Computed values

cubic boron arsenide (space group F$\bar{4}$3m, no. 216), N replacing As, charge -1, 1 unpaired electron, N relaxed off the site by hybrid DFT (HSE06) (remark: from a small supercell, whose images affect the defect strongly) => length of each of the 3 shortest N–B contacts, counting neighbors of N and of its unrelaxed position 1.56 Å, N–B bond-stretching force constant k (3 closest B among the neighbours of N and of its original site) 9.8 eV/Å², d(N–B) for the 4th closest B atom among the neighbours of N and of its initial site 2.82 Å, k$_{stretch}$(N–B) for the 4th closest B to N among those adjacent to it or to its initial site 0.2 eV/Å²